{"formula": "HfZrSe2Te2", "sg": "P3m1", "xc": "rVV10", "remark": "doubtful", "density of states within about 0.4 eV of the Fermi level [states/eV per atom]": 0.296}
{"formula": "Ba2Pd3AuSn4", "sg": "P-4m2, tetragonal", "case": "neutral vacant Sn site (site 2 of 3), 30-atom host supercell", "xc": "optB88-vdW", "density of states within about 0.4 eV of the Fermi level [states/eV per atom]": 0.566}
{"formula": "Pd2Au16In9", "sg": "I4mm, tetragonal", "case": "closely spaced impurity pair", "xc": "BEEF-vdW", "density of states within about 0.4 eV of the Fermi level [states/eV per atom]": 0.326}
{"formula": "Zr5Al3N", "sg": "P63/mcm, hexagonal", "xc": "HSE06", "density of states within about 0.4 eV of the Fermi level [states/eV per atom]": 0.492}
{"formula": "Nb2V3W3", "sg": "Cmmm, orthorhombic", "xc": "HSE06", "density of states within about 0.4 eV of the Fermi level [states/eV per atom]": 0.850, "highest zone-centre vibration of the computed cell [cm⁻¹]": 301.4, "energy of mixing from V5W3 and Nb5W3 in the Cmmm structure [meV/atom]": 48.31}
{"formula": "Heusler MnFe2Si", "xc": "optPBE-vdW", "density of states within about 0.4 eV of the Fermi level [states/eV per atom]": 0.816, "spin polarisation near the Fermi level [%]": 85.97, "largest spin moment on one atom [μB]": 2.436}
{"formula": "MgPd4Sn2", "sg": "R-3m", "case": "Ni substituting for Pd (5-fold site), 1 in 16", "xc": "PBEsol", "density of states within about 0.4 eV of the Fermi level [states/eV per atom]": 0.486}
{"formula": "ScTiRu6B", "sg": "F-43m, cubic", "xc": "PBEsol", "density of states within about 0.4 eV of the Fermi level [states/eV per atom]": 1.192, "energy of mixing from Sc2Ru6B and Ti2Ru6B in the Fm-3m structure [meV/atom]": 8.291}
{"formula": "Mg2RuPt9", "sg": "P4/mmm", "xc": "SCAN", "density of states within about 0.4 eV of the Fermi level [states/eV per atom]": 0.889}
{"formula": "BaPdGa6", "sg": "P4/mmm, tetragonal", "case": "Cu atom occupying a Pd lattice site, 1 in every 4 substituted", "xc": "r²SCAN+SOC", "density of states within about 0.4 eV of the Fermi level [states/eV per atom]": 0.284}
{"formula": "RuCo2PtAl4", "sg": "R-3m, rhombohedral", "case": "neutral Ru on the Pt site, 32-atom host supercell", "xc": "HSE06", "density of states within about 0.4 eV of the Fermi level [states/eV per atom]": 0.124}
{"formula": "ordered Si0.5Sn0.5", "sg": "Pmna, orthorhombic", "case": "Al atom occupying a Sn lattice site, 1 in every 16 substituted", "xc": "r²SCAN+SOC", "density of states within about 0.4 eV of the Fermi level [states/eV per atom]": 0.088}
{"formula": "BaMg3Ga2", "sg": "P-1, triclinic", "case": "neutral vacant Ba site, 36-atom host supercell", "xc": "PBEsol", "density of states within about 0.4 eV of the Fermi level [states/eV per atom]": 0.513}
{"formula": "Zr2Co12P7", "sg": "P-6, hexagonal", "case": "Se atom occupying a P lattice site (site 1 of 3), 1 in every 14 substituted", "xc": "PBEsol", "density of states within about 0.4 eV of the Fermi level [states/eV per atom]": 0.766, "net spin moment of the cell [μB]": 7.31, "largest spin moment on one atom [μB]": 0.520}
{"formula": "Ti3NbN4", "sg": "Pm-3m, cubic", "case": "Bi atom occupying a Nb lattice site, 1 in every 4 substituted", "xc": "HSE06", "density of states within about 0.4 eV of the Fermi level [states/eV per atom]": 0.290}
{"formula": "IrSn2", "sg": "Fm-3m", "case": "Co substituting for Ir, 1 in 8", "xc": "r²SCAN", "density of states within about 0.4 eV of the Fermi level [states/eV per atom]": 0.430}
{"formula": "MAX-phase Mo2GaC", "case": "Au atom occupying a Mo lattice site, 1 in every 16 substituted", "xc": "PBEsol", "density of states within about 0.4 eV of the Fermi level [states/eV per atom]": 0.541}
{"formula": "Ti2Sn", "sg": "P63/mmc, hexagonal", "case": "W atom occupying a Sn lattice site, 1 in every 12 substituted", "xc": "r²SCAN", "density of states within about 0.4 eV of the Fermi level [states/eV per atom]": 0.908}
{"formula": "ScTiPd2", "sg": "P4/mmm", "case": "neutral Sc vacancy, 32-atom cell", "xc": "r²SCAN+rVV10+SOC", "density of states within about 0.4 eV of the Fermi level [states/eV per atom]": 0.942}
{"formula": "BaAg2BiAs", "sg": "P4/nmm", "case": "Rb substituting for Ba, 1 in 8", "xc": "TM", "density of states within about 0.4 eV of the Fermi level [states/eV per atom]": 0.301}
{"formula": "Ba2Mg6Ge3", "sg": "P31m, trigonal", "case": "neutral vacant Mg site (10-fold site), 33-atom host supercell", "xc": "r²SCAN+rVV10", "density of states within about 0.4 eV of the Fermi level [states/eV per atom]": 0.358}
{"formula": "PtCu5Zn6", "sg": "Immm, orthorhombic", "case": "neutral vacant Cu site (site 3 of 3), 36-atom host supercell", "xc": "r²SCAN", "remark": "doubtful: it relaxed to a cell whose proportions differ from the given one's by over 8%", "density of states within about 0.4 eV of the Fermi level [states/eV per atom]": 0.267}
{"formula": "Ca2TiPt3Si4", "sg": "P-4m2, tetragonal", "case": "neutral vacant Si site (site 1 of 3), 40-atom host supercell", "xc": "TM", "density of states within about 0.4 eV of the Fermi level [states/eV per atom]": 0.493}
{"formula": "Ag5Al", "sg": "Pmmn, orthorhombic", "case": "neutral vacant Ag site (site 1 of 3), 24-atom host supercell", "xc": "r²SCAN", "density of states within about 0.4 eV of the Fermi level [states/eV per atom]": 0.291}
{"formula": "V2Pt2SSe7", "sg": "Pm, monoclinic", "xc": "r²SCAN+D3(BJ)", "remark": "doubtful: the average over energy may be far from the value at the Fermi level itself, and can even change the other way", "density of states within about 0.4 eV of the Fermi level [states/eV per atom]": 0.262}
{"formula": "Pd", "sg": "Fm-3m", "case": "Ti substituting for Pd, 1 in 27", "xc": "rMS-RPBEl", "density of states within about 0.4 eV of the Fermi level [states/eV per atom]": 1.392}
{"formula": "SnMoTe4", "sg": "P-6m2, hexagonal", "case": "neutral Te on the Sn site, 24-atom host supercell", "xc": "r²SCAN", "density of states within about 0.4 eV of the Fermi level [states/eV per atom]": 0.349}
{"formula": "YTaN2", "sg": "Pnma, orthorhombic", "xc": "MVS", "density of states within about 0.4 eV of the Fermi level [states/eV per atom]": 0.172}
{"formula": "TaW3Se8", "sg": "Imm2, orthorhombic", "case": "neutral Ta on the W site (site 2 of 2), 24-atom host supercell", "xc": "r²SCAN+D3(BJ)", "density of states within about 0.4 eV of the Fermi level [states/eV per atom]": 0.300}
{"formula": "Sr3Zn8Ga3", "sg": "P-1", "case": "neutral Zn vacancy (6-fold site), 28-atom cell", "xc": "PBEsol", "density of states within about 0.4 eV of the Fermi level [states/eV per atom]": 0.436}
{"formula": "MgHf4S8", "sg": "C2/m", "xc": "AM05", "density of states within about 0.4 eV of the Fermi level [states/eV per atom]": 0.343}
{"formula": "In4NP2As", "sg": "Pmm2, orthorhombic", "case": "C atom occupying a N lattice site, 1 in every 4 substituted", "xc": "BLYP", "density of states within about 0.4 eV of the Fermi level [states/eV per atom]": 0.178}